Task: estimate the hybrid DFT (HSE06) result for VMo2NbC4 [No. 65].
Answer: density of states within about 0.2 eV of the Fermi level 0.403 states/eV per atom